First-principles data

compound & space group & functional & remark & enthalpy of mixing ΔH_mix from the I4/mmm end members ScMo2Al4 and ScMo2In4 [meV atom⁻¹] \\
\hline
In2Al2Mo2Sc & Imm2 & rVV10 & doubtful: it includes the strain energy of another functional's geometry & 52.27 \\